Calculated properties

ZnO in P6_3mc, wurtzite structure, in shear on (11-20) along [0001], other stresses relaxed
functional: DFT (r2SCAN)
remark: past the first instability in r2SCAN
lowest phonon frequency (over a small supercell's wavevectors without the translations, negative if imaginary, at 28% shear strain): 1.48 THz

hydroxylated (-111) surface of monoclinic ZrO2 with 4.5 bridging OH groups per nm², C atom (in C9H17N2O3Zr; bonded to H, O and 2 C; one of 2 alike) of the adsorbed product of the step O-Zr(C5H5)(NMe2)2* + O3 → O-Zr(NMe2)2(C5H5O3)* (earlier: ZrCp(NMe2)3 binds at O-H and loses NMe2 as HNMe2), coverage 0.75 per nm²
functional: r2SCAN+rVV10
remark: the product may have lower forms
bond length C-H: 1.09 Å
bond length C-O: 1.44 Å
shortest bond length C-C: 1.51 Å
longest bond length C-C: 1.57 Å
height above the adsorbate-free surface's top heavy atom: 3.0 Å

reaction Ti(N(CH3)2)2Cl2* + Al(N(CH3)2)2* → Al(N(CH3)2)2Cl* + Ti(N(CH3)2)2Cl* on Al-terminated γ-TiAl(110)
functional: optB88-vdW//rev-vdW-DF2
remark: the same calculation in rev-vdW-DF2 missed its lab check; close to its periodic image, so may depend on the cell's size; a lower minimum lies just before the saddle
activation barrier from the separately adsorbed reactants: 0.47 eV

corundum (Al2O3), antimony dopant on an aluminum site, charge +2, no free-carrier scattering, averaged over directions
functional: HSE06 (partly with r2SCAN force constants) + T-matrix and Boltzmann transport
remark: the same calculation in r2SCAN missed its lab check on dopants that give free carriers; the defect's scattering is probably a little low
threshold defect concentration (lowering the lattice thermal conductivity at 300 K by 10%): 2.4e+19 cm⁻³
threshold defect concentration (lowering the lattice thermal conductivity at 300 K by 50%): 4.1e+20 cm⁻³

pristine Co(0001), reaction H2 → H* + H*, 0.84 nm² cell, gas at 10 Pa
functional: transition-state theory on optB88-vdW//r2SCAN+rVV10
remark: r2SCAN+rVV10 missed its lab check on barriers; assumes that the H is carried off
log10 of the net rate per site in s⁻¹, ignoring competing reactions (150 °C): 5.1
log10 of the net rate per site in s⁻¹, ignoring competing reactions (250 °C): 5.0
log10 of the net rate per site in s⁻¹, ignoring competing reactions (350 °C): 4.9
log10 of the net rate per site in s⁻¹, ignoring competing reactions (450 °C): 4.8

bare W(110) surface, Cl atom (in ClMoO2; bonded to Mo) of the adsorbed product of the step MoO2Cl2 → MoO2Cl* + Cl*, coverage 0.88 per nm²
functional: r2SCAN ΔSCF on r2SCAN+rVV10 geometries
remark: its lab check passed, but had no case like this; the product may have lower forms
core-level Cl 2p3/2 binding energy (from the Fermi level, calibrated to one measured line): 197.94 eV

gaseous FeOBr2, name: dibromooxoiron
functional: ωB97M-V//ωB97X-D3(BJ)
remark: not checked against measurements; spin-contaminated
vertical ionization energy: 10.53 eV
anion vertical detachment energy: 4.62 eV

zinc-blende SiGe in F-43m, silicon self-interstitial, an ordered alloy, charge +1, spin 1/2, about C1 symmetry, nucleus: Si with 1 Si at 2.34 Å and 3 Ge at 2.40 to 2.41 Å, 3.39 Å from the atom with the most spin
functional: r2SCAN on HSE06 geometries
remark: this charge is never the stable one; sensitive to the k-mesh
net spin on the atom (in its Voronoi cell): 0.024 electrons

amorphous In-Ga-Zn oxide (In:Ga:Zn = 1:3:2), O atom (bonded to 2 Ga and 2 Zn at 1.91 to 2.17 Å), defect-free, quenched sample 3
functional: r2SCAN with semicore states
remark: such values missed their lab check; a learned potential made the glass; the sign means little, as η is near 1
quadrupole coupling C_Q of ¹⁷O: 2.98 MHz

N vacancy near the interface of Al0.25Ga0.75N strained in-plane to the GaN(0001) lattice, 3.5 Å into the Al0.25Ga0.75N from interface 1, the Ga face, (0001), of GaN against Al0.25Ga0.75N, at a site bonded to 1 Al + 3 Ga, Fermi level at the VBM of GaN, against N2 molecules
functional: HISS
remark: one site in one model; not checked against measurements
formation energy (charge +3): -0.73 eV
formation energy (charge +2): 0.42 eV
formation energy (charge +1): 1.37 eV
formation energy (charge 0): 5.13 eV
formation energy (charge -1): 9.04 eV

coincidence interface of NiAl(110) with O-terminated α-quartz SiO2(0001), matched at 15:8 surface cells, rotated by 30°, SiO2 strained by 2.9% and 0.8%
functional: DFT (r2SCAN)
remark: this method missed its lab check; an idealized interface; a lower structure may exist; the partner has distorted; the bare oxygen-rich face may have a lower form
work of adhesion: 5.00 J/m²
work of separation (each face keeping its interfacial atoms): 5.68 J/m²

the reaction MoO2Cl* → MoO2* + Cl* on Mo(111)
functional: RPBE//rev-vdW-DF2
remark: this method puts whole depositions too far uphill
reaction energy (each species adsorbed separately): -0.01 eV

beta-Si3N4 in P63/m, interstitial C, charge +4
functional: DFT (r2SCAN)
remark: such values missed their lab check
initial-state N 1s binding-energy shift from the perfect crystal (one atom 1.3 Å from the defect's centre): 4.42 eV
initial-state N 1s binding-energy shift from the perfect crystal (mean over 2 atoms 1.4 Å from the defect's centre): 5.01 eV
initial-state Si 2p binding-energy shift from the perfect crystal (mean over 2 atoms 2.2 Å from the defect's centre): 3.01 eV
initial-state Si 2p binding-energy shift from the perfect crystal (mean over 2 atoms 2.6 Å from the defect's centre): 2.51 eV
initial-state Si 2p binding-energy shift from the perfect crystal (mean over 2 atoms 2.8 Å from the defect's centre): 2.36 eV
initial-state N 1s binding-energy shift from the perfect crystal (mean over 2 atoms 2.8 Å from the defect's centre): 2.24 eV

F on O's site in amorphous InGaZnO4, at an O site originally bonded to In at 2.05 Å, In at 2.06 Å, In at 2.12 Å, Fermi level at the conduction band minimum, against ½F2 and ½O2
functional: DFT (r2SCAN)
remark: a learned potential made the glass; not checked against measurements; one site in one model; in a larger cell the conduction band may take its electrons; includes a lasting rearrangement of the glass
formation energy (charge -1): 1.64 eV

wurtzite GaN with Sb on 16.7% of the cation sites, stress-free, one quasi-random Ga40Sb8N48 cell, single domain
functional: DFT (r2SCAN)
remark: not checked against measurements; the gap is narrow, which makes responses unsure
elastic constant C11: 286 GPa
elastic constant C12: 104 GPa
elastic constant C13: 92 GPa
elastic constant C33: 305 GPa
elastic constant C44: 78 GPa

IrAl in Pm-3m, randomly distributed Cu_Al substitutional defects, 2.8 per 100 lattice sites, or 6% of the Al sites, atoms at rest, averaged over directions
functional: r2SCAN + Kubo-Greenwood on PBEsol geometries
remark: not checked against measurements; the extrapolation to zero broadening is over 20% unsure; spin-orbit coupling, which is left out, would probably raise it
residual resistivity: 15.7 μΩ cm
residual resistivity per defect concentration: 5.5 μΩ cm per % of sites

gas-phase ion-pair formation e⁻ + GeH2(NH2) → GeH2⁺ (as loosely held pieces) + NH2⁻ + e⁻
functional: r2SCAN-D4//ωB97X-D3(BJ)
remark: not checked against measurements
thermochemical threshold energy at 0 K: 11.01 eV

gaseous AlH3(OMe2), name: (dimethyl ether)trihydridoaluminium
functional: binary-encounter-Bethe (BEB) theory on Hartree-Fock orbitals with an ωB97M-V threshold
remark: not checked against measurements
total electron-impact ionization cross section at 10 eV: 0.0299 Å²
total electron-impact ionization cross section at 12 eV: 0.871 Å²
total electron-impact ionization cross section at 15 eV: 2.16 Å²
total electron-impact ionization cross section at 20 eV: 4.59 Å²
total electron-impact ionization cross section at 30 eV: 8.19 Å²
total electron-impact ionization cross section at 50 eV: 10.9 Å²

amorphous In-Ga-Zn oxide (In:Ga:Zn = 4:2:3), Zn atom (bonded to 4 O at 1.92 to 2.11 Å), defect-free, quenched sample 4
functional: DFT (r2SCAN)
remark: such values missed their lab check; a learned potential made the glass
quadrupole coupling C_Q of ⁶⁷Zn: -25.0 MHz
field-gradient asymmetry η: 0.61

amorphous In-Zn oxide (In:Zn = 2:1), O atom (bonded to 2 In and 1 Zn; 3.89 Å from the defect) at interstitial H (charge +1; as a hydroxyl; nearest metals In at 2.6 Å, Zn at 2.6 Å, In at 2.7 Å, In at 3.1 Å and In at 3.2 Å)
functional: HSE06 on r2SCAN geometries
remark: such values missed their lab check; a learned potential made the glass; includes a lasting rearrangement of the glass
quadrupole coupling C_Q of ¹⁷O: 5.35 MHz

Al3Sc thermal ALD recipe (pulse 1: Sc(Me-amd)3, pulse 2: Al(C2H5)3, starting surface: Al/Sc-terminated Al3Sc(111)), doses: 10 Pa for 2 s then 100 Pa for 10 s, with 5 s purges, Me-amd: N,N'-dimethylacetamidinate
functional: a mean-field microkinetic model on r2SCAN+rVV10//rev-vdW-DF2 (worse than guessing on published processes)
remark: this model missed its lab check; the precursor already loosens a ligand as it lands; the model has no sink for the precursor's carbon, so any that stays limits growth; no growth of Al3Sc, with solid C favoured; that may be false, as this functional puts deposition too far uphill; the co-reactant alone keeps depositing its own metal
net Al growth per cycle (400 °C): 0.75 atoms/nm²
net Sc growth per cycle (400 °C): 0.00 atoms/nm²

cyclo[CH2CH2CHCHCH] on the Ni termination of δ-Ni2Si(100) (cell axes b < a < c)
functional: optB88-vdW//rev-vdW-DF2
remark: the same calculation in rev-vdW-DF2 missed its lab check
formation energy (against CH4(g) and H2(g)): 3.93 eV

H/AlN(0001) (top Al atoms 3/4 NH2, 1/4 NH3), coverage 1.00 per nm²
functional: r2SCAN+rVV10
remark: the program warned about an electronic state; a self-trapped state could be lower; the gap nearly closes, so it's sensitive to the cell and method; the slab has an unscreened polarization field
net Bader charge on the adsorbate: 0.45 e
vacuum level shift on adsorption: -1.64 eV
magnitude of the adsorbate's Hirshfeld spin moment: 0.01 μB

hydroxylated bixbyite In2O3(111), with 3.4 bridging OH per nm², after replacing 0.6 OH per nm² by Cl, reaction OH(surface) + 1/2 Cl2(g) → Cl(surface) + 1/2 O2(g) + 1/2 H2(g), 1.78 nm² cell
functional: r2SCAN+rVV10
remark: not checked against measurements
mean reaction energy (from zero up to this coverage): 0.48 eV

the aqueous cleavage of the Si-N bond of Si(NH2)2F-NHSiH3 (a cluster model of silicon nitride) by acid hydrolysis with H3O⁺, 1 further explicit water, etchant at 1 mol/L, associative path
functional: ωB97M-V/SMD//B3LYP-D4
remark: this method missed its lab check; probably overstates the barrier, as another protonated group would leave first; with so few waters the separated reactants lie too high, so the etchant seems too reactive; ωB97M-V's Si-N barriers are far below those from measured etch rates
gas-phase electronic part of the Gibbs energy barrier at 25 °C: 106.7 kJ/mol
continuum solvation part of the Gibbs energy barrier at 25 °C: -35.0 kJ/mol
zero-point part of the Gibbs energy barrier at 25 °C: -5.3 kJ/mol
thermal enthalpy part of the Gibbs energy barrier at 25 °C: -5.9 kJ/mol
entropic (-TΔS) part of the Gibbs energy barrier at 25 °C: 14.1 kJ/mol

amorphous In-Ga-Zn oxide (In:Ga:Zn = 1:4:1), Ga atom (bonded to 4 O; 3.03 Å from the defect) at an O vacancy holding one H (charge -1; as H on metal; the missing O was bonded to 1 In and 2 Ga; nearest metals Ga at 1.7 Å, In at 1.8 Å, Ga at 2.3 Å, Ga at 3.2 Å and Ga at 3.3 Å)
functional: HSE06 on r2SCAN geometries
remark: such values missed their lab check; a learned potential made the glass; metals trap two of the electrons, and in HSE06 such forms are almost never as stable as charge +1
quadrupole coupling C_Q of ⁷¹Ga: 18.7 MHz

Pd_S substitutional impurity in unsupported 2D penta-PdS2
functional: hybrid DFT (HSE06)
remark: such values missed their lab check
transition level above valence band (0/-1): 2.21 eV
transition level below conduction band (0/-1): -0.02 eV
transition level relative to the vacuum level (0/-1): -3.99 eV

amorphous In-Ga-Zn-O (In:Ga:Zn = 2:1:2), O atom (bonded to 2 In, 1 Ga and 1 Zn; 3.53 Å from the defect) at an O vacancy holding two H (charge +2; as one H on metal and a hydroxyl; the missing O was bonded to 2 In and 2 Zn; nearest metals In at 2.2 Å, In at 2.6 Å, Zn at 2.7 Å, Zn at 3.0 Å and In at 3.8 Å)
functional: LAK on r2SCAN geometries
remark: such values missed their lab check; a learned potential made the glass; the structure isn't a minimum in HSE06; the sign means little, as η is near 1
quadrupole coupling C_Q of ¹⁷O: 0.65 MHz

monoclinic (P21/c) HfO2, clamped to the polar phase's (001) plane at +3% biaxial strain, in its own lowest orientation
functional: DFT-LDA
remark: not checked against measurements
mean static permittivity (at fixed strain): 17.8
static permittivity normal to the film (at fixed strain, with its long axis in the film's plane and its twofold axis in the film's plane): 19.9
mean optical permittivity: 4.96
lowest principal static permittivity (at fixed strain): 15.0
middle principal static permittivity (at fixed strain): 18.3
highest principal static permittivity (at fixed strain): 20.0

adsorbed CH3CH2CH2 on Al/Co-terminated CoAl(110)
functional: r2SCAN+rVV10//rev-vdW-DF2
remark: the same calculation in rev-vdW-DF2 missed its lab check; the slab's lower magnetic state isn't used
formation energy (against CH4(g) and H2(g)): 1.53 eV

gaseous TiCl3(NSi2H6), name: trichloro(disilylamido)titanium
functional: binary-encounter-Bethe (BEB) theory on Hartree-Fock orbitals with an ωB97M-V threshold
remark: not checked against measurements; Hartree-Fock's electronic state may differ from DFT's
total electron-impact ionization cross section at 12 eV: 0.211 Å²
total electron-impact ionization cross section at 15 eV: 1.86 Å²
total electron-impact ionization cross section at 20 eV: 7.09 Å²
total electron-impact ionization cross section at 30 eV: 14.3 Å²
total electron-impact ionization cross section at 50 eV: 19.8 Å²
total electron-impact ionization cross section at 70 eV: 20.9 Å²

4H-SiC(0001), with one H on each top Si atom, after adsorbing 6.1 HCl per nm², removal of one surface atom as CCl4(g), 0.98 nm² cell
functional: rev-vdW-DF2//r2SCAN+rVV10
remark: not checked against measurements; a rebuilt layer, which a real surface needn't reach; an upper bound; on the hexagonally stacked one of this polytype's two terraces
removal energy (at the easiest site found, with any ligands taken from the surface): 7.29 eV